DFT results

| Crystal | Symmetry | Case | Theory | Calculated energy gap [eV] |
|---|---|---|---|---|
| SbSe2 | R-3m | sheet, 2 layers | r2SCAN+D3(BJ) | 0.00 |